DFT-LDA gives Ti3MoS2Se6 (space group #156) a density of states within about 0.4 eV of the Fermi level of 0.354 states/eV per atom.
r²SCAN gives ordered Pd2Ge0.75Si0.25 (space group #25) (same cell size and shape as Ni8Ge3Si) a density of states within about 0.4 eV of the Fermi level of 0.305 states/eV per atom.